First-principles data

crystal  case  method  remark  result
Zr(NMe2)4 adsorbed on α-cristobalite SiO2(101) with 4.9 F per nm²  0.61 intact molecules per nm²  ωB97M-V//r2SCAN+rVV10  not checked against measurements; at best metastable, as a reacted form is lower in r2SCAN+rVV10  energy of adsorption, negative when adsorption is favorable -1.00 eV
gas-phase dissociative electron attachment e⁻ + SbCl2(NEt2) → SbCl2⁻ + NEt2  -  B2GP-PLYP-D3(BJ)//ωB97X-D3(BJ)  not checked against measurements; a ground state's spin is unsure  minimum energy thermochemically required for the reaction at 0 K 0.62 eV